Calculated properties

* Ti₅Ge₂Si [Fmmm], neutral Ti_{Ge}, supercell size: 32 atoms, reference: pure elements: MACE-MPA-0 (machine-learned potential) ΔEf 2.51 eV